Al₅Ga₂BN₈ (P3m1) by GGA-PBE → calculated direct band gap 2.917 eV
GeSi₅ (Imm2), +3% uniaxial strain along [001] by GW (G0W0@PBE) → calculated direct band gap 1.645 eV
GeSi₇ (C2/m), +1.5% biaxial strain in the (010) plane by HSE06@PBE → calculated direct band gap 1.137 eV
SnTeO4 (Cmmm) by GW (G0W0@PBE) → calculated direct band gap 2.642 eV